Simulation summary

Cs₂NaIrF₆ (space group Fm3̄m), gap: G0W0, wavelength: 589, thickness: 500 | PBE with spin-orbit coupling, by independent particles and with the shift to G0W0's gap | electronic permittivity by independent particles with spin-orbit coupling 2.45
Li2SrSnS4 (space group I-42m), gap: HSE06, wavelength: 589, thickness: 500 | PBE with spin-orbit coupling, by independent particles and with the shift to HSE06's gap | electronic permittivity by independent particles with spin-orbit coupling 5.05